Computed values

When an O atom (in C4H10AlO; bonded to C and Al, and to Hf of the surface) of the adsorbed product of the step O-H* + AlMe2(OiPr) → O-AlMe(OiPr)* + CH4 on hydroxyl-covered m-HfO2(-111) with terminal OH at 2.3/nm², bridging OH at 2.3/nm² and H2O at 2.3/nm² (areal coverage of 0.76 per square nanometer) is calculated with HSE06 ΔSCF on r2SCAN+rVV10 geometries (remark: its lab check passed, but had no case like this; the product may have lower forms), the BE(O 1s) relative to E_vac of the surface prior to adsorption (single-line experimental calibration) is 536.52 eV and the oxygen 1s core-electron binding energy shift (ΔCEBE) from the same level in the substrate is 1.80 eV.